Calculated properties

compound, space group, system, experiment, functional, remark, result
ordered Mg0.5Zn0.5Sc2Se4, F-43m, -, -, MACE-MPA-0 (machine-learned potential), -, cell volume per atom 24.9 A^3/atom
MgLi2SiTe4, I-42m, -, -, PET-OMat-S+D3(BJ) (machine-learned potential), -, elastic modulus C44 14.76 GPa; Poisson's ratio (Hill) 0.327; polycrystalline longitudinal elastic wave velocity v_l 3.489 km/s; polycrystalline shear wave velocity 1.769 km/s; elastic Debye temperature θ_D 192.2 K
Zn2InP2, I4/mmm, -, -, r2SCAN-L, -, density of states within about 0.2 eV of the Fermi energy 0.388 states/eV per atom
CO2, Cmce, -, "CO2 (cubic, Pa-3): density = 1.56 g/cm³ (194 K)", r2SCAN+rVV10, -, density 1.808 g/cc; mean nearest-neighbour distance 1.161 angstrom; min. NN distance for C 1.161 angstrom
scandium cobalt silicide Sc2Co3Si, P6_3/mmc, -, -, r2SCAN meta-GGA, -, density of states within about 0.4 eV of the Fermi energy 0.901 states/eV per atom; VRH shear modulus G 87.11 GPa; polycrystalline Young's modulus (Hill) 222.9 GPa; elastic modulus C11 311.1 GPa; elastic modulus C12 85.20 GPa; elastic modulus C13 108.1 GPa
CaMgP2Te3Se3, P1, -, -, HSE06+D3, -, cell volume per atom 29.2 A^3/atom
SnCdSSe, P2/m, -, -, LAK, doubtful: it includes the strain energy of another functional's geometry, E_form -0.49 eV/atom
Ge3SiC6, R3m, -, -, revTPSS, -, calculated band gap E_g 0.00 eV
vanadium selenide V5Se2, I4/mmm, -, -, r2SCAN+D3(BJ), -, density of states within about 0.2 eV of the Fermi energy 0.866 states/eV per atom
cesium tin telluride CsSnTe2, I4/mcm, -, -, optB86b-vdW, doubtful: it includes the strain energy of another functional's geometry, E_form -0.61 eV/atom
VW3Se5Te3, P3m1, -, -, TM, -, density of states within about 0.4 eV of the Fermi energy 0.540 states/eV per atom; spin polarization near the Fermi level 14.54 %; maximum site-projected spin moment 1.116 μ_B
magnesium cadmium zinc selenide MgCdZnSe3, Imm2, -, -, HSE06 hybrid DFT, -, "calculated direct gap E_g,dir 2.382 eV"
CS2, P-3m1, -, -, HSE12s, -, calculated band gap E_g 0.00 eV
L12 trinickel silicide, -, -, -, OFR2, -, cell volume per atom 10.4 A^3/atom
calcium fluorosilicate (CaSiF6), R-3, +1% uniaxial strain along [0001], -, HSE06+BSE, -, median photon energy of the optical transitions 13.44 eV
ordered LiIn0.5Ga0.5Te2, I-42m, -, -, r2SCAN meta-GGA, -, hole conductivity effective mass (directional harmonic mean) 0.381 mₑ